Calculated properties

When the (100) surface of Ta2Si (ditantalum silicide) (space group I4/mcm) (6.1 Å film) is calculated with r²SCAN, the E_vac − EF is 3.86 eV. We ran DFT-LDA on the RhBi4(110) surface (space group P4/nbm) (19.9 Å film) and found that its E_vac − EF is 3.99 eV. When the Zr4Ru(110) surface (space group I4/m) (11.0 Å film) is calculated with HSE, the E_vac − EF is 3.60 eV. When a sheet of NbWS3Se (space group P21/m) (2 layers) is calculated with DFT-LDA, the E_vac − EF is 5.89 eV. When the (010) surface of TiIn2 (space group Cmmm) (13.1 Å film) is calculated with HSE (remark: doubtful), the E_vac − EF is 3.96 eV. We ran HSE on the Y6As5Bi(010) surface (space group C2/m) (12.4 Å film) and found that its E_vac − EF is 3.72 eV. We ran vdW-DF2 on the ZrMoGe(001) surface (space group Pnma) (8.3 Å film) and found that its E_vac − EF is 3.92 eV. We ran HSE on the PdCuZnAl(110) surface (space group F-43m) (4.2 Å film) (remark: doubtful: the k-mesh, or the interpolation on it, may be too coarse) and found that its E_vac − EF is 4.54 eV. When the Ag5Al3(11-20) surface (space group R3m) (7.3 Å film) is calculated with HSE, the E_vac − EF is 4.23 eV. When the (001) surface of Pt3Cu4 (space group I4/mmm) (12.1 Å film) is calculated with GGA-PBEsol, the E_vac − EF is 5.75 eV. When the PdNi3B2(110) surface (space group Fmm2) (7.5 Å film) is calculated with HSE, the E_vac − EF is 4.89 eV. When the (101) surface of Sr2BiF2 (space group I4/mmm) (3.9 Å film) is calculated with r²SCAN, the E_vac − EF is 2.94 eV. When the Mn4GaC2As(11-20) surface (space group P-6m2) (4.4 Å film) is calculated with GGA-PBEsol, the E_vac − EF is 4.60 eV. When the (110) surface of ScIrCoSn (space group F-43m) (4.4 Å film) is calculated with GGA-PBEsol, the E_vac − EF is 3.86 eV. We ran GGA-PBEsol on the Sc3Co2Si4(010) surface (space group C2/m) (3.9 Å film) and found that its E_vac − EF is 3.35 eV. We ran r2SCAN+SOC on the La2CuSn6(010) surface (space group Amm2) (8.9 Å film) and found that its E_vac − EF is 3.97 eV.